Calculated properties

crystal  symmetry  case  functional  κL along a in a single 100 nm grain [W/m·K]  grain-interior phonon thermal conductivity parallel to b at 100 nm grain size [W/m·K]  intragrain lattice thermal conductivity along c for a grain size of 100 nm [W/m·K]
Fe1 P4 Ru1  No. 10  temperature: 300 K  DFT (r2SCAN)  22  30  22